1. aqueous half-reaction [RuF3(OH)(H2O)2] + e⁻ ⇌ [RuF3(OH)(H2O)2]⁻: ωB97M-V/SMD//B3LYP-D4 with no outer waters and a literature proton hydration energy (remark: this method missed its lab check; the method's mean absolute error on like measurements is 0.49 V) standard reduction potential E° versus the standard hydrogen electrode 0.65 V
2. amorphous phase of In-Ga-Zn-O with 10:1:1 cation stoichiometry, O atom (neighbours In at 2.11 Å (which has 5 O), In at 2.25 Å (6 O), In at 2.25 Å (5 O), In at 2.30 Å (5 O)), quenched structure 4, no defects, broadening of 1 eV, energy axis shifted so the ZnO peak matches experiment: r2SCAN with half a core hole (remark: not checked against measurements; a learned potential made the glass) absolute height of the 1st of 2 peaks in the oxygen K-edge absorption spectrum 1.32 Mb, σ_peak (O K-edge, 2nd of 2 peaks) 1.03 Mb
3. hydroxylated monoclinic HfO2(-111) surface (2.3 terminal OH/nm², 2.3 bridging OH/nm²), surface Hf atom (bonded to 6 O, and to O of the adsorbate; 1.6 Å below the adsorbate-free surface's top heavy atom) beside intact adsorbed SiMe3(OEt), adsorption density 0.76 nm⁻²: r2SCAN on r2SCAN+rVV10 geometries ground-state q_Bader(Hf) 2.68 e, atoms-in-molecules (AIM) charge on Hf with the core vacancy present and its charge counted 2.82 e
4. rutile cell of 8 TiO2 formula units with 1 Ti replaced with Be and 1 O atom removed, most stable of the configurations tested, unstressed P1 structure, axes as in ideal rutile with a ≤ b: r2SCAN+rVV10 (remark: this method missed its lab check; the cell is polar, so this may be a frozen ferroelectric's response; undoped rutile TiO2 comes out much too soft) polar soft-mode frequency ωSM along a 106 cm⁻¹, soft-mode frequency ωs in the b direction 106 cm⁻¹, frequency of the c-polarised soft phonon 154 cm⁻¹, fraction of the a-axis ionic permittivity due to the soft mode 0.15, relative weight of the soft mode in the phonon part of the permittivity (E ∥ b) 0.11, Δε_soft/ε_ion along c 0.37
5. rearranged form of bare β-Ga2O3(010), recoil ejection of O from the surface, single recoil event of 8.276 eV, outermost O knocked outward at 0° to the surface normal, 2 O-Ga bonds to the substrate, 1.37 nm² supercell at 0 K: r2SCAN molecular dynamics local magnetic moment in the atomic spheres of the O at 73.04 fs 1.46 Bohr magnetons
6. Si(001)-(2×1) slab with the remaining surface sites passivated by hydrogen, band of the bend of GeH bonded to Ge and two Si (2 modes per cell) at the reacting site after the step SiH3CH3(g) → SiH2CH3* + H* (at the two atoms of one dimer (bare Ge and bare Ge)), 2.4 nm² supercell: rev-vdW-DF2 (remark: not checked against measurements; the product may have lower forms) infrared intensity per cell for polarization perpendicular to the surface 0.6 km/mol
7. hydrolysis of the Si-Si bond in SiH(SiH3)(OH)-SiH3 (a cluster model of silicon) in aqueous solution, +3 explicit H2O, pure H2O, direct, no adduct, not the lowest path found: r2SCAN-D4/SMD//B3LYP-D4 (remark: this method missed its lab check) free energy of activation ΔG_act (25 °C, max. rise from reactants or any prior minimum) 102.6 kJ/mol
8. GeH4 on TiN(111) with the next N layer replaced by a full layer of O, adsorbed as the whole molecule, 1.08 per square nanometre: vdW-DF2 (remark: not checked against measurements; an idealized termination) ΔE_ads (negative means binding) -0.21 eV
9. adsorbate-free AlN(10-10), reaction Hf(NMe2)4 → Hf(NMe2)3* + NMe2* (dissociative adsorption), surface cell area 0.93 nm²: ωB97M-V//r2SCAN+rVV10 (remark: not checked against measurements) product energy referenced to the separated reactants -5.70 eV, E_rxn at the most stable site found (product vs. separated reactants) -6.04 eV
10. gaseous YH(vinyl)2, name: hydridodivinylyttrium: ωB97X-D3(BJ) Y–H distance (center to ligand) 2.007 Å, Y–C distance (center to ligand) 2.298 Å, C–Y–C valence angle 123 deg, C–Y–H valence angle 117 deg
11. an adlayer of CN on Si-terminated MnP-type RhSi(011) (axes b < a < c), 1.58 nm² cell: RPBE//rev-vdW-DF2 (remark: not checked against measurements; the surface itself rearranges) average formation energy ΔE_form per adsorbed species at 7.6 adsorbates/nm², with gaseous CH4, NH3 and H2 as references 3.17 eV, average formation energy ΔE_form per adsorbed species at 10.7 adsorbates/nm², with gaseous CH4, NH3 and H2 as references 3.47 eV
12. reaction of adsorbed HF with adsorbed O to form adsorbed OH and adsorbed F on iridium (211): optB88-vdW//rev-vdW-DF2 (remark: not checked against measurements) ΔE of reaction with adsorbates at infinite separation -0.58 eV
13. Rh adatom on a pseudomorphic monolayer of Cu on Rh(111): transition-state theory on PBEsol (remark: not checked against measurements; the added element's arrangement is assumed; the prefactor is assumed, and may be tenfold off) site-exchange rate per path with a top-layer atom, 25 °C 2.9e+10 s⁻¹, site-exchange rate per path with a top-layer atom, 100 °C 7.3e+10 s⁻¹
14. bare amorphous InGaZnO4, C atom (in CH3Zn; bonded to 3 H and Zn) of reacted ZnMe2 (split into CH3Zn (on O) and CH3 (on In)), coverage 0.86 per nm²: r2SCAN+rVV10 (remark: one small patch, and a learned potential made the glass; other products may be lower) C–H bond length 1.09 Å, C–Zn bond length 1.93 Å, Δz above the uppermost heavy atom of the adsorbate-free surface 0.5 Å
15. gas-phase reaction HfCl3(NiPr2) → HfCl3 + NiPr2: a collision-limit estimate on ωB97M(2)//PBE0-D3(BJ) (remark: not checked against measurements) log10 of the upper limit to the high-pressure-limit rate constant (s⁻¹) at 200 °C -26.2, log10 of the upper limit to the high-pressure-limit rate constant (s⁻¹) at 300 °C -18.2, log10 of the upper limit to the high-pressure-limit rate constant (s⁻¹) at 400 °C -12.5
16. amorphous oxide of Ga and Zn in the atomic ratio 1:1, Ga atom (neighbours O at 1.83, 1.83, 1.85 and 1.87 Å; nearest metal Ga at 2.77 Å; 4.59 Å from the defect) at an O vacancy (charge +1; the missing O was bonded to 2 Ga and 1 Zn; nearest metals Ga at 1.8 Å, Zn at 2.0 Å, Ga at 2.7 Å, Ga at 3.5 Å and Ga at 3.6 Å): DFT (r2SCAN) (remark: not checked against measurements; a learned potential made the glass; this method's Ga and In couplings were 30 to 70% too small in two measured radicals; the isotropic part lacks core polarization; this form is never the stable one in HSE06) isotropic hyperfine coupling a_iso of gallium-69 19.9 MHz, smallest-magnitude principal value of the ⁶⁹Ga hyperfine tensor 18.6 MHz, ⁶⁹Ga hyperfine coupling Ayy (intermediate-magnitude principal value) 19.1 MHz, ⁶⁹Ga hyperfine tensor eigenvalue of greatest magnitude 22.0 MHz
17. one Zr atom on free-standing graphene with a single C vacancy whose 3 rim atoms are replaced by N: rev-vdW-DF2 on r2SCAN+rVV10 geometries (remark: not checked against measurements; leaving the opening costs more) through-plane migration barrier across the sheet from the landing site 1.83 eV
18. (Zn, Hf)-codoped w-AlN with Zn on 16.7% and Hf on 16.7% of cation sites, zero stress, single Al32Zn8Hf8N48 SQS, homogeneous polarization switching via the nonpolar h-BN-like phase: r2SCAN+rVV10 mean distance moved by the anions relative to the cations 1.144 Å, average effective charge carried by an anion during switching -2.97 e
19. the reaction AlHBr* → AlBr* + H* on Mo(110): RPBE//rev-vdW-DF2 (remark: a bond is so stretched that an adsorbate may be little more than its pieces; the top lies below the separated reactants or products) reaction barrier measured from the adsorbed reactant -0.17 eV
20. gaseous MnBr(CO)4, name: bromotetracarbonylmanganese: ωB97X-D3(BJ) net Hirshfeld charge on the Mn atom 0.03 e, net Hirshfeld charge on the Br atom -0.21 e, least positive net Hirshfeld charge on one coordinated CO 0.02 e, most positive Hirshfeld charge on a single CO ligand 0.07 e
21. H2O2 on a β-Si3N4(0001) substrate with NH2 and NH areal densities of 6.0 and 6.0 nm⁻², respectively, adsorbed as the whole molecule, 0.67 per square nanometre: RPBE-D3//r2SCAN+rVV10 (remark: not checked against measurements) ΔE_ads (negative means binding) -0.65 eV
22. bare Ru(0001) slab, methoxo(methyl)bis(methylcyclopentadienyl)hafnium adsorbed on a full inhibitor layer of aniline (bound by aniline → C6H6N* + ½ H2; 1.9 per nm²), 1.57 nm² surface unit cell: r2SCAN+rVV10 (remark: not checked against measurements) molecular adsorption energy (negative if bound) -1.11 eV
23. gaseous Ru(dmpd)⁻, triplet, anion of: (2,4-dimethylpentadienyl)ruthenium: r2SCAN-D4//ωB97X-D3(BJ) E_elec(S = 2) − E_elec(S = 1) 0.38 eV
24. amorphous hydrogenated silicon carbide (a-SiC:H) containing 42 at.% hydrogen (Si40C44H60 model), reaction Si-Si + H2O → Si-OH + H-Si of one molecule with one Si-Si bond, one representative bond, r = 2.31 Å, attacked atom Si (neighbors H ×1, C ×2, Si ×1), leaving atom Si (neighbors C ×2, Si ×2, angles to the bond 103°/113°/114°): r2SCAN+rVV10 (remark: this method missed its lab check on reaction energies; the glass is a bond-switching model) reaction Gibbs energy at 25 °C and 1 bar partial pressure of each gas 0.80 eV, reaction Gibbs energy at 400 °C and 1 bar partial pressure of each gas 1.41 eV, reaction Gibbs energy at 900 °C and 1 bar partial pressure of each gas 2.18 eV
25. amorphous oxide of In and Zn in the atomic ratio 1:3, O atom (bonded to 2 In and 2 Zn; to 3 In and 2 Zn without the defect; 3.99 Å from the defect) at interstitial H (charge +1; as a hydroxyl; nearest metals Zn at 2.4 Å, Zn at 2.4 Å, Zn at 2.4 Å, In at 2.5 Å and In at 2.7 Å): HSE06 on r2SCAN geometries (remark: such values missed their lab check; a learned potential made the glass; the sign means little, as η is near 1) ¹⁷O C_Q 1.33 MHz
26. the reaction CH3NH2* → CH3* + NH2* on Co(0001): optB88-vdW//rev-vdW-DF2 (remark: not checked against measurements) ΔE of reaction with adsorbates at infinite separation -0.11 eV
27. amorphous In-Ga oxide (In:Ga = 3:1), O atom (bonded to 4 In; 3.26 Å from the defect) at an O vacancy (charge 0; the missing O was bonded to 3 In; nearest metals In at 1.7 Å, In at 2.0 Å, In at 2.1 Å, In at 3.7 Å and In at 3.7 Å): DFT (r2SCAN) (remark: not checked against measurements; a learned potential made the glass; the structure isn't a minimum in HSE06; it may ionize in a larger cell; with the core hole its sign may differ) O 1s binding energy shift in the initial-state approximation, relative to the O mean in the pristine film -0.05 eV, initial-state chemical shift of the O 1s XPS binding energy from the same atom's defect-free value 0.17 eV
28. hydroxylated bixbyite In2O3(111), with 3.4 bridging OH per nm², reaction O-InMe2* + H2O → O-InMe(OH)* + CH4 (co-reactant's ligand exchange; following O-H* + InMe3 → O-InMe2* + CH4; the grafted In is bonded to one O and one OH of the surface), 1.78 nm² cell: rev-vdW-DF2//r2SCAN+rVV10 (remark: r2SCAN+rVV10 missed its lab check on barriers; a higher saddle may lie on the way; the barrier may be largely the molecule's release from another site) activation energy from the adsorbed state 1.43 eV, ΔETS with reactants at infinite separation as reference 0.48 eV, barrier for the back reaction of the adsorbed products 1.56 eV
29. gas-phase dissociative ionization e⁻ + Nb(O)Me3 → Nb(O)Me2 + CH3⁺ + 2 e⁻: CCSD(T)//ωB97X-D3(BJ) (remark: not checked against measurements; some of this molecule's thresholds have a large triples correction) thermodynamic threshold energy at 0 K 12.93 eV
30. amorphous In-Ga-Zn oxide (In:Ga:Zn = 1:1:4), Zn atom (bonded to 4 O; 3.40 Å from the defect) at an O vacancy (charge +2; the missing O was bonded to 1 In and 3 Zn; nearest metals Zn at 2.4 Å, Zn at 2.4 Å, Zn at 2.4 Å, In at 2.6 Å and Zn at 3.1 Å): LAK on r2SCAN geometries (remark: such values missed their lab check; a learned potential made the glass; includes a lasting rearrangement of the glass) QCC C_Q for Zn-67 20.4 MHz
31. TiO2 in its rutile form, (110) film strained 50% of the way to the lattice of SnO2, space group Ima2, the ideal rutile cell's axes a ≤ b, single domain at 0 K and fixed strain: r2SCAN+rVV10 with PBEsol's Born charges and ε∞ (remark: this method missed its lab check; the cell is polar, so this may be a frozen ferroelectric's response; undoped rutile TiO2 comes out much too soft) out-of-plane dielectric constant between fields of ±1 MV/cm 117, change in out-of-plane polarization from 0 to 1 MV/cm 10.28 μC/cm², out-of-plane energy storage density at 1 MV/cm 5.54 J/cm³
32. the reaction CO* → C* + O* on Al-terminated θ-CuAl2(001) precovered with 10.9 O per nm², 1.46 nm² cell: rev-vdW-DF2 (remark: this method missed its lab check on clean surfaces' barriers; the layer has a lower arrangement that the search missed; the saddle has no imaginary mode on a rigid slab; the surface itself rearranges; the layer rearranges into a higher form than its reference, and a lower one may exist; may include a further rebuilding of the surface; any barrier to entering the layer is left out; the saddle is mainly another motion than the bond's breaking) saddle-point energy with respect to the gaseous reactant -0.62 eV